Calculated properties

Compound & Symmetry & Method & Remark & Result \\
\hline
tetragonal Na$_3$RuH$_7$ & P4$_2$/mnm, #136 & r²SCAN & - & max. phonon frequency 2084 cm⁻¹; average phonon wavenumber 737 cm⁻¹; Debye temperature from the mean phonon frequency 1414 K; widest phononic band gap 365 cm⁻¹; zero-point energy (ZPE) 137.1 meV/atom; heat capacity per unit mass at constant volume and 298 K 0.825 kJ/(kg K) \\
orthorhombic FePd$_5$ & Cmmm, #65 & r²SCAN & - & max. phonon frequency 242 cm⁻¹; average phonon wavenumber 148 cm⁻¹; Debye temperature from the mean phonon frequency 283 K; widest phononic band gap 0 cm⁻¹; zero-point energy (ZPE) 27.5 meV/atom; heat capacity per unit mass at constant volume and 298 K 0.243 kJ/(kg K) \\
orthorhombic GdLu$_7$O$_{12}$ & I2$_1$2$_1$2$_1$, #24 & r²SCAN & - & max. phonon frequency 621 cm⁻¹; average phonon wavenumber 309 cm⁻¹; Debye temperature from the mean phonon frequency 593 K; widest phononic band gap 56 cm⁻¹; zero-point energy (ZPE) 57.5 meV/atom; heat capacity per unit mass at constant volume and 298 K 0.257 kJ/(kg K) \\
rhombohedral LiLa$_2$FeO$_6$ & R$\bar{3}$, #148 & r²SCAN+U & - & max. phonon frequency 688 cm⁻¹; average phonon wavenumber 335 cm⁻¹; Debye temperature from the mean phonon frequency 643 K; widest phononic band gap 22 cm⁻¹; zero-point energy (ZPE) 62.4 meV/atom; heat capacity per unit mass at constant volume and 298 K 0.448 kJ/(kg K) \\
half-Heusler HoPtSb & - & r²SCAN & - & max. phonon frequency 175 cm⁻¹; highest LO phonon frequency at Γ 153 cm⁻¹; average phonon wavenumber 117 cm⁻¹; Debye temperature from the mean phonon frequency 225 K; widest phononic band gap 0 cm⁻¹; zero-point energy (ZPE) 21.8 meV/atom \\
MnSc2O4 & Fd-3m & r²SCAN+U & - & max. phonon frequency 654 cm⁻¹; highest LO phonon frequency at Γ 654 cm⁻¹; average phonon wavenumber 353 cm⁻¹; Debye temperature from the mean phonon frequency 677 K; widest phononic band gap 34 cm⁻¹; zero-point energy (ZPE) 65.6 meV/atom \\
monoclinic AgCu$_2$O$_2$(SO$_4$)$_2$ & C2/m, #12 & r²SCAN & has imaginary modes; may be too low, without LO-TO splitting & max. phonon frequency 1241 cm⁻¹ \\
AlB2-type YB$_2$ & P6/mmm, #191 & r²SCAN & - & max. phonon frequency 683 cm⁻¹; average phonon wavenumber 405 cm⁻¹; Debye temperature from the mean phonon frequency 776 K; widest phononic band gap 75 cm⁻¹; zero-point energy (ZPE) 75.3 meV/atom; heat capacity per unit mass at constant volume and 298 K 0.487 kJ/(kg K) \\
trigonal NiGeF$_6$ & P$\bar{3}$1c, #163 & r²SCAN+U & - & max. phonon frequency 688 cm⁻¹; average phonon wavenumber 331 cm⁻¹; Debye temperature from the mean phonon frequency 635 K; widest phononic band gap 48 cm⁻¹; zero-point energy (ZPE) 61.5 meV/atom; heat capacity per unit mass at constant volume and 298 K 0.645 kJ/(kg K) \\
monoclinic (C$_6$H$_8$N$_4$)I$_2$ & C2/m, #12 & r²SCAN+rVV10 & - & max. phonon frequency 3356 cm⁻¹; highest LO phonon frequency at Γ 3356 cm⁻¹; average phonon wavenumber 1086 cm⁻¹; Debye temperature from the mean phonon frequency 2083 K; widest phononic band gap 1580 cm⁻¹; zero-point energy (ZPE) 201.9 meV/atom \\
ThCr2Si2-type LaCo2P2 & I4/mmm & r²SCAN & - & max. phonon frequency 386 cm⁻¹; average phonon wavenumber 231 cm⁻¹; Debye temperature from the mean phonon frequency 442 K; widest phononic band gap 83 cm⁻¹; zero-point energy (ZPE) 42.9 meV/atom; heat capacity per unit mass at constant volume and 298 K 0.347 kJ/(kg K) \\
tetragonal TbCr$_4$Al$_8$ & I4/mmm, #139 & r²SCAN & - & max. phonon frequency 411 cm⁻¹; average phonon wavenumber 235 cm⁻¹; Debye temperature from the mean phonon frequency 451 K; widest phononic band gap 0 cm⁻¹; zero-point energy (ZPE) 43.7 meV/atom; heat capacity per unit mass at constant volume and 298 K 0.496 kJ/(kg K) \\
rhombohedral SrAl$_2$As$_2$ & R$\bar{3}$m, #166 & r²SCAN+rVV10 & - & max. phonon frequency 432 cm⁻¹; average phonon wavenumber 194 cm⁻¹; Debye temperature from the mean phonon frequency 371 K; widest phononic band gap 93 cm⁻¹; zero-point energy (ZPE) 36.0 meV/atom; heat capacity per unit mass at constant volume and 298 K 0.393 kJ/(kg K) \\
tetragonal LuOI & P4/nmm, #129 & r²SCAN+rVV10 & - & max. phonon frequency 616 cm⁻¹; highest LO phonon frequency at Γ 567 cm⁻¹; average phonon wavenumber 222 cm⁻¹; Debye temperature from the mean phonon frequency 426 K; widest phononic band gap 159 cm⁻¹; zero-point energy (ZPE) 41.3 meV/atom \\
TmTl3 & Pm-3m & r²SCAN & - & max. phonon frequency 110 cm⁻¹; average phonon wavenumber 65 cm⁻¹; Debye temperature from the mean phonon frequency 124 K; widest phononic band gap 0 cm⁻¹; zero-point energy (ZPE) 12.1 meV/atom; heat capacity per unit mass at constant volume and 298 K 0.126 kJ/(kg K) \\
monoclinic MnTaO$_4$ & C2/m, #12 & r²SCAN+U & - & max. phonon frequency 1007 cm⁻¹; highest LO phonon frequency at Γ 996 cm⁻¹; average phonon wavenumber 375 cm⁻¹; Debye temperature from the mean phonon frequency 720 K; widest phononic band gap 25 cm⁻¹; zero-point energy (ZPE) 69.8 meV/atom \\
hexagonal YZnSn & P6$_3$/mmc, #194 & r²SCAN & - & max. phonon frequency 213 cm⁻¹; average phonon wavenumber 133 cm⁻¹; Debye temperature from the mean phonon frequency 255 K; widest phononic band gap 0 cm⁻¹; zero-point energy (ZPE) 24.7 meV/atom; heat capacity per unit mass at constant volume and 298 K 0.264 kJ/(kg K) \\
Bi2Ir2O7 & Fd-3m & r²SCAN & has imaginary modes; may be too low, without LO-TO splitting & max. phonon frequency 656 cm⁻¹ \\
tetragonal La$_2$SnO$_2$ & I4/mmm, #139 & r²SCAN & has imaginary modes; may be too low, without LO-TO splitting & max. phonon frequency 538 cm⁻¹ \\
monoclinic Cu$_2$HgSiSe$_3$S & Cm, #8 & r²SCAN & - & max. phonon frequency 481 cm⁻¹; highest LO phonon frequency at Γ 481 cm⁻¹; average phonon wavenumber 172 cm⁻¹; Debye temperature from the mean phonon frequency 330 K; widest phononic band gap 87 cm⁻¹; zero-point energy (ZPE) 32.0 meV/atom \\
MgNiGe & Pnma & r²SCAN & - & max. phonon frequency 305 cm⁻¹; average phonon wavenumber 187 cm⁻¹; Debye temperature from the mean phonon frequency 358 K; widest phononic band gap 0 cm⁻¹; zero-point energy (ZPE) 34.7 meV/atom; heat capacity per unit mass at constant volume and 298 K 0.446 kJ/(kg K) \\
Na2S2O3 & P21/c & r²SCAN & - & max. phonon frequency 1175 cm⁻¹; highest LO phonon frequency at Γ 1175 cm⁻¹; average phonon wavenumber 376 cm⁻¹; Debye temperature from the mean phonon frequency 721 K; widest phononic band gap 301 cm⁻¹; zero-point energy (ZPE) 69.9 meV/atom \\
MgHg4Te5 & I-4m2 & r²SCAN+rVV10 & may be too low, without LO-TO splitting & max. phonon frequency 274 cm⁻¹ \\
SrMnSbF & P4/nmm & r²SCAN & - & max. phonon frequency 341 cm⁻¹; highest LO phonon frequency at Γ 336 cm⁻¹; average phonon wavenumber 156 cm⁻¹; Debye temperature from the mean phonon frequency 298 K; widest phononic band gap 0 cm⁻¹; zero-point energy (ZPE) 28.9 meV/atom \\